Q: What does RPBE give for a (100)-oriented GaTi₄Se₄S₄ surface (F4̄3m)?
A: The adsorption energy of O by RPBE is 0.22 eV, the adsorption energy of CO by RPBE is -0.42 eV and the adsorption energy of O less that of CO by RPBE is 0.64 eV.

Task: estimate the r2SCAN+rVV10 result for NaBiS2 (C2/c).
Answer: energy of formation -0.87 eV per atom

Task: estimate the r2SCAN result for a (102)-oriented surface of Cu₂₄Al₇Sb (copper aluminum antimonide) (Amm2).
Answer: surface energy 1.32 J/m²

Task: estimate the r2SCAN+rVV10 result for GaSn₂Sb (gallium tin antimonide) (I4̄2d).
Answer: volume 31.9 Å³ per atom

Task: estimate the r2SCAN result for Cr₅C₄ (chromium carbide) (I4/m).
Answer: net moment 0.36 μB per atom

Task: estimate the PBEsol result for AgIn₂₆As₂₆I (R3m).
Answer: density 5.59 g/cm³, energy above competing phases 22 meV/atom and states at Fermi level 0.01 per eV per atom

Q: What does r2SCAN give for Cu₂ZnSnSeS₃ (P1)?
A: The energy of formation is -0.55 eV per atom.

Task: estimate the r2SCAN result for Na₄Sn₂Ge₃O₁₂ (R3̄c).
Answer: density 4.40 g/cm³, energy above competing phases 16 meV/atom and cohesive energy 4.59 eV/atom

Q: What does r2SCAN give for a (111)-oriented CaAlBO₄ surface (Pnma) (remark: perhaps lowered by a distortion)?
A: The surface energy is 1.30 J/m².

Q: What does r2SCAN give for Hf2TaW3 (P63/mmc)?
A: The density is 16.21 g/cm³, the energy above competing phases is 33 meV/atom, the cohesive energy is 7.54 eV/atom and the states at Fermi level is 0.64 per eV per atom.

Q: What does r2SCAN+rVV10 give for Sc₃RhS₆ (scandium rhodium sulfide) (C2/c)?
A: The density is 3.59 g/cm³, the energy above competing phases is 46 meV/atom and the cohesive energy is 5.47 eV/atom.

Task: estimate the r2SCAN result for CsTa₂O₅F (Pna2₁).
Answer: net moment 0.00 μB per atom